{"compound": "Rb2CeBr6", "space_group": "Fm-3m", "method": "r2SCAN+rVV10", "mean atomic volume [Å³ per atom]": 35.3}